Q: What does mBEEF give for MgCd2Sn2S5 (R-3m)?
A: The V/N is 21.6 Å³/atom.